At the GGA-PBEsol level, the neutral C_{i} defect in YC6 (P6_3/mmc) (42-site supercell, μ_C at the C-rich limit) shows an energy of formation of 2.62 eV.
According to r²SCAN, Bi2NbVO8 (I-4m2) has a unit-cell edge length a of 7.379 Å, a c-axis lattice parameter of 6.628 Å, a density of 6.348 g/cm^3, a mean NN distance of 1.883 Å and a closest atom–atom distance of 1.722 Å.
According to SevenNet-0 (machine-learned potential), Ba2ZrTiO6 (Pmm2) has a volume of 14.5 Å3/atom.
According to GGA-PBEsol, Hf2Ti3MoN6 (Cm) has a formation energy from the elements of -1.70 eV atom⁻¹.
At the HSEsol level, a (111)-oriented cubic SrF2 surface (slab thickness = 10.0 Å) shows a conduction band minimum below the vacuum level of 1.09 eV.
At the r²SCAN level, ordered Ta0.5Nb0.5C (R-3m) shows a density of electronic states g(E) within roughly 0.2 eV on either side of the Fermi level of 0.351 states/eV per atom.
According to GGA-PBEsol, the (100) surface of BaSrHfZrO6 (I-4) (11.7 Å film) has an ionization energy of 5.78 eV.
At the GGA-PBEsol level, a (11-20)-oriented TiSiC2 surface (P3m1) (slab thickness = 4.9 Å) shows an ionization energy of 4.30 eV.
According to r2SCAN+D3(BJ), SnSSe (P21/m) (remark: doubtful: it includes the strain energy of another functional's geometry) has a formation energy from the elements of -0.52 eV atom⁻¹.
According to LDA, a (11-20)-oriented ordered KPbP0.5Sb0.5 surface (P3m1) (slab thickness = 8.9 Å) (remark: doubtful: it includes the strain energy of another functional's geometry) has a surface energy per unit area of 0.46 J/m2.
According to LDA, a 2D sheet of 4H-CdI2 (P6_3mc) (2-layer-thick film) has an ionization energy of 6.38 eV.
According to GGA-PBEsol, ZnRh2O4 spinel has a birefringence Δn (ne − no) of 0.000.
According to LDA, Ni substituting for Ag in AuAgSb (P4/nmm) (1 in 8) (remark: doubtful: it includes the strain energy of another functional's geometry) has a ΔE_sub of 0.31 eV.
At the PET-OMat-S (machine-learned potential) level, WAu3 (Fm-3m) shows a volume of 17.3 Å3/atom.
According to PET-OMat-S (machine-learned potential), a (100)-oriented W2CoB2 surface (Immm) (slab thickness = 9.5 Å) has a surface energy per unit area of 3.98 J/m2.
At the r²SCAN level, a neutral Zn vacancy (site 1 of 3) in MgZn3S4 (P3m1) (32-atom cell) (remark: doubtful: the moment doesn't fit the electron count, so bands are partly filled on this k-mesh) shows a total spin moment per cell of 1.799 μB and a highest spin moment of any atom of 0.254 μB.
At the GGA-PBE level, a 2D sheet of orthorhombic Ta2NiSe5 (2-layer-thick film) shows an E_vac − EF of 4.89 eV.
At the GGA-PBEsol level, the (110) surface of CoNi2Al3 (P4/mmm) (6.0 Å film) shows a mean NN distance of 2.428 Å, a slab thickness d between the centres of the outermost atoms of 4.190 Å and a closest atom–atom distance of 2.383 Å.
At the PET-OMat-S (machine-learned potential) level, InGa4Al3As8 (Pm) shows a formation energy from the elements of -0.37 eV atom⁻¹.
According to GGA-PBE, the (11-20) surface of Cd2MgSeTe2 (P3m1) (9.1 Å film) has a surface energy per unit area of 0.23 J/m2.
According to LDA, Co2TiSnO6 (R3) (remark: doubtful: it includes the strain energy of another functional's geometry) has a mixing energy relative to CoTiO3 and CoSnO3 in the R-3 structure of 33.94 meV/atom.
According to GGA-PBEsol, a (110)-oriented AgO4I surface (I-42m) (slab thickness = 7.4 Å) has a conduction band minimum below the vacuum level of 6.14 eV.
According to rev-vdW-DF2, a 2D sheet of PdAs2 (I4/mmm) (3-layer-thick film) (remark: doubtful) has a density of electronic states g(E) within roughly 0.2 eV on either side of the Fermi level of 0.416 states/eV per atom.
At the GGA-PBE level, In2ScN3 (Cmc2_1) shows a formation energy from the elements of -0.46 eV atom⁻¹.
According to LAK, ordered Al0.8Ga0.2As0.2Sb0.8 (Cm) has a volume of 29.3 Å3/atom.
According to GGA-PBE, the (11-20) surface of Ga3AsSb2 (P3m1) (8.5 Å film) has a computed smallest valence-to-conduction band gap at the same k-point of 1.058 eV.
According to GGA-PBE, a neutral Ba vacancy in rock-salt BaO (Fm-3m) (32-atom cell) has a computed largest Eg near the Fermi energy of 2.451 eV and a computed gap between the highest occupied and lowest unoccupied levels of 0.000 eV. As measured, undoped BaO (NaCl structure, Fm-3m) has a band gap of 3.98 eV (2 K, direct, at X).
According to PET-OMat-S (machine-learned potential), ordered Mg0.5Zn0.125Cd0.375Te (R3m) has a formation energy from the elements of -0.67 eV atom⁻¹.
At the r²SCAN level, the Se_{I} defect in Cs2FI (P4/mbm) (on 1 of 8 sublattice sites) shows a unit-cell edge length a of 8.859 Å, a c-axis lattice parameter of 4.174 Å, an average distance from the dopant site to its 14 nearest neighbors of 4.098 Å and a volumetric strain based on volume per atom of -0.993 %.
According to HSEsol, the neutral v_{Mg} defect (4-fold site) in Mg2AsI (R3m) (28 atoms/cell) (remark: doubtful) has a total spin moment per cell of 2 μB.
At the r²SCAN level, the (110) surface of HfTiSi4 (F222) (4.3 Å film) shows a density of electronic states g(E) within roughly 0.2 eV on either side of the Fermi level of 0.386 states/eV per atom.
According to EAM (force field), Fe3CoPdNi (Amm2) has a compression modulus of 146 GPa.